crystal, case, theory, remark, result
bare (110) face of tungsten, "tris(dimethylamino)silane adsorbed on a full inhibitor layer of aniline (bound by aniline → C6H6N* + ½ H2; 2.7 per nm²), less one molecule per cell,, A = 1.48 nm² per cell", rev-vdW-DF2//r2SCAN+rVV10, not checked against measurements, "molecular adsorption energy, E(surface + molecule) − E(surface) − E(molecule) -0.93 eV"
amorphous HfO₂ surface with an OH density of 6.7 nm⁻², "reaction O-H* + Hf(OtBu)4 → O-Hf(OtBu)3* + tBuOH (Hf(OtBu)4 = tetrakis(tert-butoxo)hafnium) at a full inhibitor layer of (dimethylamino)trimethylsilane (bound by SiMe3(NMe2) + H* → SiC3H9* + C2H7N; 2.5 per nm²), cell footprint 1.19 nm², gas pressure set to 10 Pa", transition-state theory on HSE06-D3(BJ)//r2SCAN+rVV10, "not checked against measurements; a surface atom is drawn up, over an unknown barrier; an unconfirmed saddle; crowded by its periodic images; one patch of a glass that a learned potential made; the top may be a constrained point on the way into the layer; with estimated vibrations", "log₁₀ of the net reaction rate per surface site (s⁻¹) at 150 °C, side reactions ignored -12.8; log₁₀ of the net reaction rate per surface site (s⁻¹) at 250 °C, side reactions ignored -11.7; log₁₀ of the net reaction rate per surface site (s⁻¹) at 350 °C, side reactions ignored -10.8"
amorphous SiO₂ surface with an OH density of 4.1 nm⁻², "tricarbonyl(trimethylenemethane)ruthenium adsorbed on a full inhibitor layer of benzoic acid (bound by PhCOOH + OH* → C7H5O2* + H2O; 3.4 per nm²), cell footprint 1.45 nm², gas pressure set to 10 Pa", transition-state theory on optB88-vdW//r2SCAN+rVV10, not checked against measurements; one patch of a glass that a learned potential made; the slab has a lower form; with estimated vibrations, "log10 of the equilibrium fractional coverage by the intact molecule at 250 °C, ignoring reactions -6.9"
bare TiN(100) slab, "TiI4 adsorbed on a full inhibitor layer of aniline (bound by aniline → C6H6N* + ½ H2; 4.5 per nm²), less one molecule per cell,, A = 1.78 nm² per cell", transition-state theory on optB88-vdW//r2SCAN+rVV10, not checked against measurements; with estimated vibrations, kB T² d ln k_des/dT for molecular desorption at 400 °C 0.69 eV; common logarithm of k_des in s⁻¹ for the molecularly adsorbed species leaving intact at 250 °C 10.7; common logarithm of k_des in s⁻¹ for the molecularly adsorbed species leaving intact at 400 °C 12.2; common logarithm of k_des in s⁻¹ for the molecularly adsorbed species leaving intact at 550 °C 13.1
bare (0001) face of cobalt, "reaction Hf(NEtMe)4 → C12H31HfN4* + H* (by C-H scission; Hf(NEtMe)4 = tetrakis(ethylmethylamido)hafnium), A = 1.47 nm² per cell", r2SCAN+rVV10, -, C–H separation at the saddle point for the bond that breaks 1.56 Å; minimum possible magnitude of the transition state's imaginary frequency 943 cm⁻¹; zero-point energy of the transition state less that of the separated reactants -0.14 eV
0.50 ML O/Mo(110) in the (2×1) phase (3-fold hollow sites), "reaction Ru(tmm)(CO)3 → Ru(CO)3* + tmm* (Ru(tmm)(CO)3 = tricarbonyl(trimethylenemethane)ruthenium), A = 1.12 nm² per cell", rev-vdW-DF2//r2SCAN+rVV10, r2SCAN+rVV10 missed its lab check on barriers; crowded by its periodic images, ETS − E(separated reactants) -0.21 eV; maximum barrier from a local minimum on the reaction path 0.87 eV
bare Cu(111), "reaction Hf(MeCp)2Me2 → C14H19Hf* + H* (by C-H scission; Hf(MeCp)2Me2 = dimethylbis(methylcyclopentadienyl)hafnium) at a full inhibitor layer of butanethiol (bound by BuSH → C4H9S* + ½ H2; 6.1 per nm²), less one molecule per cell,, 1.48 nm² cell", rev-vdW-DF2//r2SCAN+rVV10, not checked against measurements; an unconfirmed saddle, "ETS − E(separated reactants) 2.65 eV; activation barrier from the adsorbed state 3.20 eV; shift of the transition-state energy by the inhibitor, inhibited less uninhibited surface, each at its best site 2.11 eV"
amorphous Al2O3 with 7.2 OH per nm², "reaction [C6H5N]H* + MoO2(acac)2 → [C6H5N]MoO2(acac)* + Hacac (MoO2(acac)2 = bis(acetylacetonato)dioxomolybdenum) at a full inhibitor layer of aniline (bound by aniline + OH* → C6H6N* + H2O; 4.5 per nm²), 1.11 nm² cell, gas at 10 Pa", transition-state theory on HSE06-D3(BJ)//r2SCAN+rVV10, "not checked against measurements; crowded by its periodic images; from a constrained structure, not a true saddle; one patch of a glass that a learned potential made; the final products' energy is unknown; the slab has a lower form; with estimated vibrations", "log₁₀ of the net reaction rate per surface site (s⁻¹) at 150 °C, side reactions ignored -51.1; log₁₀ of the net reaction rate per surface site (s⁻¹) at 250 °C, side reactions ignored -42.2; log₁₀ of the net reaction rate per surface site (s⁻¹) at 350 °C, side reactions ignored -36.1"